Computed values

Formula  Symmetry  System  Method  Remark  Result
HgZn3SeTe3  Amm2  neutral Te vacancy (next to 1 Hg and 3 Zn), 32-atom cell  r²SCAN  -  calculated largest gap near EF 0.781 eV; calculated energy gap between occupied and unoccupied states 0.781 eV
VCr2Mn  I4/mmm  -  PET-OMat-S (machine-learned potential)  -  incompressibility 213 GPa
Zr2Co2Al intermetallic  P4/mbm, tetragonal  -  r2SCAN+rVV10  -  average DOS within approximately ±0.4 eV of the Fermi level 0.933 states/eV per atom
HgGeSe  P2_1/m, monoclinic  (1 0 0) surface, 11.8 Å film  GGA-PBEsol  -  calculated VBM–CBM gap 0.0 eV
Co4Pd8Ni3Pt intermetallic  R3m, rhombohedral  -  GGA-PBEsol  -  volume 13 A^3/atom
sodium scandium chromium selenide Na2ScCrSe4  P2/m, monoclinic  V_Na× (site 2 of 2), 32-atom cell, from the pure elements  HSE  doubtful: it includes the strain energy of another functional's geometry  formation energy 3.0 eV
HfZr2Rh3 intermetallic  -  (001) thin film, about 15 Å thick (on the ordered crystal's own axes), with Ni for the outermost Rh  OFR2  -  vacuum work function 3.5 eV
nickel tin antimonide NiSn4Sb5  Fmmm, orthorhombic  -  HSE03  -  average DOS within approximately ±0.4 eV of the Fermi level 0.476 states/eV per atom
MgCd2Cl6  -  sheet  r2SCAN+D4  -  CBM depth below vacuum 3.5 eV
Sr5Sn2 intermetallic  C2/c, monoclinic  (0 0 1) surface, 12.6 Å film  GGA-PBEsol  -  average DOS within approximately ±0.2 eV of the Fermi level 0.883 states/eV per atom
SrCo2Al9  P6/mmm  Fe substituting for Co, 1 in 4  r2SCAN+rVV10  -  substitution energy 0.9 eV
Ta6CoSn2 intermetallic  P31m, trigonal  -  HSE  -  average DOS within approximately ±0.4 eV of the Fermi level 0.421 states/eV per atom
gallium manganese tungsten oxide Ga2MnWO8  Cmmm, orthorhombic  -  HSE  -  calculated largest gap near EF 1.960 eV; calculated energy gap between occupied and unoccupied states 1.960 eV; largest local magnetic moment (spin contribution) 2.726 μ_B
calcium aluminum silicide Ca2Al3Si4  P2_1, monoclinic  Si_i×, 36-atom cell  r²SCAN  -  max. displacement of host atoms 0.668 Å
PtBi2  Pnnm  -  DFT-LDA  doubtful  average DOS within approximately ±0.2 eV of the Fermi level 0.392 states/eV per atom
MgZr2Pt intermetallic  P4mm, tetragonal  -  r²SCAN  -  heat of formation -0.6 eV per atom
platinum copper antimonide Pt6CuSb  P4/mmm, tetragonal  Co_Pt (next to 4 Cu and 8 Pt), 1 in 24  GGA-PBEsol  doubtful  net spin magnetic moment per cell 3.266 μ_B
lithium strontium chromium fluoride LiSrCrF6  P312, trigonal  H_i×, 27-atom cell  RS-DDH  -  calculated energy gap between occupied and unoccupied states 5.722 eV; net spin magnetic moment per cell 10 μ_B; largest local magnetic moment (spin contribution) 3.708 μ_B
hafnium zirconium carbide Hf2ZrC3  C2/m, monoclinic  V_C× (next to 3 Hf and 3 Zr), 24-atom cell  HSEsol  -  average DOS within approximately ±0.4 eV of the Fermi level 0.161 states/eV per atom
In2Al intermetallic  C2/c, monoclinic  -  vdW-DF3-opt1  doubtful  average DOS within approximately ±0.4 eV of the Fermi level 0.410 states/eV per atom
HfTiMoCu intermetallic  P4mm, tetragonal  Mo_Hf×, 32-atom cell  optPBE-vdW  -  average DOS within approximately ±0.4 eV of the Fermi level 0.925 states/eV per atom
SrPb4Se4S  Immm, orthorhombic  -  HSE  -  mixing energy relative to SrPb4Se5 and SrPb4S5 in the Immm structure 1.755 meV atom⁻¹
SrTeO4  Pbcn, orthorhombic  (0 0 1) surface, 7.6 Å film  HISS  -  calculated smallest direct gap 4.972 eV
Ga5AlAs2Sb4  Pm, monoclinic  Si_Sb (site 2 of 4), 25% Si  HSE  -  calculated largest gap near EF 0.542 eV; calculated energy gap between occupied and unoccupied states 0.000 eV